Pt4InGa3Ge4 [P-43m] was studied in DFT (PBEsol), where its V/N equals 18.2 A^3/atom.
trigonal HfMoC [No. 157] was studied in WC, where its N(E) within ~0.2 eV of E_F equals 0.595 states/eV per atom.
trigonal TaNb5S6 [No. 162] (+3% (0001) biaxial strain, out-of-plane dimension fixed) was studied in TM, where its calculated band gap equals 0.00 eV.
ZrTaB4 [Immm] was studied in PET-MAD-S 1.6 (machine-learned potential) (remark: without LO-TO splitting), where its highest Γ-point phonon frequency equals 762 cm⁻¹.